{"formula": "cubic TlMnCl3", "xc": "optB86b-vdW", "spin moment of Mn [μB]": 4.21, "observed": "TlMnCl3 (phase not stated): ordered moment 4.7 μB (for Mn, 77 K)"}
{"formula": "HgCl", "sg": "I4/mmm", "xc": "HSE06 hybrid DFT", "energy of formation [eV/atom]": -0.67, "observed": "formation enthalpy -265 kJ/mol for Hg2Cl2 (298 K)"}